{"formula": "hexagonal La2O3", "case": "Zr_{La}-O_{i} pair, charge +2, spin 1/2, about C1 symmetry", "xc": "r2SCAN on HSE06 geometries", "integrated spin density summed over all La sites [electrons]": -0.01, "integrated spin density summed over all O sites [electrons]": 1.02, "integrated spin density summed over all Zr sites [electrons]": -0.01}